Simulation summary

We ran HISS on Si on Hf's site near the interface of HfO2/SiO2 on Si(001) (0.2 Å into the amorphous SiO2 from interface 3, the second interface of SiO2 with HfO2, at a site bonded to 6 O) (remark: one site in one model; shallow levels aren't counted) and found that its equilibrium charge state for any Fermi level position in the Si gap is 0.00 e.
We ran HISS on H interstitial near SiO₂/Si(001) with 1.5% biaxial tension (host a-SiO₂, depth from interface 1: 1.2 Å, bonded neighbors: 1 Si at q = +1, 1 H at q = -1) (remark: one site in one model; shallow levels aren't counted; includes a wider rearrangement of the stack) and found that its equilibrium charge state for any Fermi level position in the Si gap is 1 e.
When a regular Si-Si bond with added H and OH near the interface of Si4O5N2 on Si(001) (0.1 Å into the amorphous Si4O5N2 from interface 2) is calculated with HSE06 (remark: one site in one model; shallow levels aren't counted; a lower structure may be missing; its depth differs with its charge), the equilibrium charge state for any Fermi level position in the Si gap is 0.00 e.